Ru-segregated Rh(111)/wz-AlN(000-1) coincidence interface, N-terminated, most stable site, solute coverage 1 atom per 0.75 nm², 4:3 coincidence cell, 30° rotation, AlN strained -0.1% and -0.1% | r2SCAN (remark: an idealized interface, with no sites tried inside the AlN) | shortest Ru-Rh distance from the solute: 2.60 Å | Bader charge of the Ru solute: 0.27 e | Hirshfeld magnetic moment of the Ru solute: 0.00 μB | Voronoi volume of the Ru solute: 13.4 Å³